amorphous HfO2 with 6.7 OH/nm², (cyclopentadienyl)tris(dimethylamido)hafnium adsorbed on a full inhibitor layer of trichloro(propyl)silane (bound by Si(nPr)Cl3 + H* → SiC3H7Cl2* + HCl; 2.5 per nm²), less one molecule per cell,, A = 1.19 nm², P = 10 Pa | transition-state theory on r²SCAN+rVV10 (remark: not checked against measurements; one patch of a glass that a learned potential made; with estimated vibrations) | log10 of the equilibrium fractional coverage of the molecular (non-dissociated) precursor state at 250 °C, ignoring its reactions: -5.8
Cl-terminated α-cristobalite SiO2(101) (4.9 Cl/nm²), (dimethylamino)trimethylsilane adsorbed, A = 1.63 nm², P = 10 Pa | transition-state theory on r²SCAN+rVV10 (remark: not checked against measurements) | log10 of the equilibrium fractional coverage of the molecular (non-dissociated) precursor state at 250 °C, ignoring its reactions: -9.3
a-Si3N4 with 4.3 NH2/nm² and 4.3 NH/nm², (cyclopentadienyl)tris(dimethylamido)hafnium adsorbed on a full inhibitor layer of pivalic acid (bound by tBuCOOH + NH2* → C5H9O2* + NH3; 3.4 per nm²), less one molecule per cell,, A = 1.16 nm², P = 10 Pa | transition-state theory on HSE06-D3(BJ)//r²SCAN+rVV10 (remark: not checked against measurements; one patch of a glass that a learned potential made; the slab has a lower form; with estimated vibrations) | log10 of the equilibrium fractional coverage of the molecular (non-dissociated) precursor state at 250 °C, ignoring its reactions: -7.8
bare Ru(0001), HfCl4 adsorbed on a full inhibitor layer of benzotriazole (bound by benzotriazole → C6H5N3*; 1.9 per nm²), 1.57 nm² cell, gas at 10 Pa | transition-state theory on optB88-vdW//r²SCAN+rVV10 (remark: not checked against measurements; with estimated vibrations) | log10 of the equilibrium fractional coverage of the molecular (non-dissociated) precursor state at 250 °C, ignoring its reactions: 0.0
bare W(110), Mo(C6H6)2 adsorbed on a full inhibitor layer of bis(dimethylamino)dimethylsilane (bound by SiMe2(NMe2)2 → SiC4H12N* + C2H6N*; 1.3 per nm²), less one molecule per cell,, 1.48 nm² cell, gas at 10 Pa | transition-state theory on rev-vdW-DF2//r²SCAN+rVV10 (remark: not checked against measurements; a structure isn't fully relaxed; with estimated vibrations) | log10 of the equilibrium fractional coverage of the molecular (non-dissociated) precursor state at 250 °C, ignoring its reactions: 0.0
clean molybdenum (110) surface, dicarbonyl(methylcyclopentadienyl)(nitrosyl)molybdenum adsorbed on a full inhibitor layer of acetic acid (bound by AcOH → C2H3O* + O* + ½ H2; 3.9 per nm²), less one molecule per cell,, A = 1.54 nm², P = 10 Pa | transition-state theory on rev-vdW-DF2//r²SCAN+rVV10 (remark: not checked against measurements; with estimated vibrations) | log10 of the equilibrium fractional coverage of the molecular (non-dissociated) precursor state at 250 °C, ignoring its reactions: 0.0
clean copper (111) surface, MoCl5 adsorbed on a full inhibitor layer of acetic acid (bound by AcOH → C2H3O2* + ½ H2; 6.7 per nm²), less one molecule per cell,, A = 1.48 nm², P = 10 Pa | transition-state theory on optB88-vdW//r²SCAN+rVV10 (remark: not checked against measurements; it binds more strongly between the inhibitors; the adsorbed precursor is ionized, so this holds only at about one per cell; with estimated vibrations) | log10 of the equilibrium fractional coverage of the molecular (non-dissociated) precursor state at 400 °C, ignoring its reactions: -3.7
amorphous Al2O3 with 7.2 OH per nm², Mo(C6H6)2 adsorbed on a full inhibitor layer of aniline (bound by aniline + OH* → C6H6N* + H2O; 4.5 per nm²), 1.11 nm² cell, gas at 10 Pa | transition-state theory on optB88-vdW//r²SCAN+rVV10 (remark: not checked against measurements; a structure isn't fully relaxed; one patch of a glass that a learned potential made; the slab has a lower form; with estimated vibrations) | log10 of the equilibrium fractional coverage of the molecular (non-dissociated) precursor state at 250 °C, ignoring its reactions: -6.4